Calculated properties

According to r2SCAN meta-GGA, an O atom (bonded to 3 In and 1 Zn; 3.75 Å from the defect) at interstitial H (charge -1; as a hydroxyl; nearest metals Zn at 2.5 Å, Ga at 2.7 Å, Zn at 2.7 Å, In at 2.8 Å and Zn at 2.8 Å) in amorphous InGaZnO4 (remark: not checked against measurements; a learned potential made the glass; metals trap two of the electrons, and in HSE06 such forms are almost never as stable as charge +1; includes a lasting rearrangement of the glass; without the cell's charged background, about 0.2 eV higher per unit of positive charge; with the core hole its sign may differ) has an initial-state contribution to the O 1s binding energy shift from the average over O atoms in the defect-free film of -0.01 eV and an O 1s binding energy shift without final-state effects, relative to the same atom in the absence of the defect of 0.12 eV.